Calculated properties

With r2SCAN with HSE06 band edges, we obtain for hydrogen in an interstitial position in zircon-type yttrium arsenate (Δμ at the growth limit of lowest defect ΔHf) a formation energy with Fermi level in mid gap of 0.90 eV. With DFT-HSE06, we obtain for iron incorporated on the copper sublattice in CaCu2O4 in I41/a a transition level above valence band (+1/0) of 1.41 eV and a transition level below conduction band (+1/0) of 0.86 eV.